Computed values

| Crystal | Space group | Functional | Result |
|---|---|---|---|
| CoZnAl₂ | Cmcm | r²SCAN+rVV10 | heat of formation -0.19 eV/atom |
| SrMgAl₃ | I4̄m2 | SevenNet-0 (machine-learned potential) | Voigt–Reuss–Hill shear modulus 15.17 GPa; polycrystalline Young's modulus (Hill) 40.63 GPa; C11 59.20 GPa; C12 26.56 GPa; C13 36.32 GPa; C33 65.62 GPa |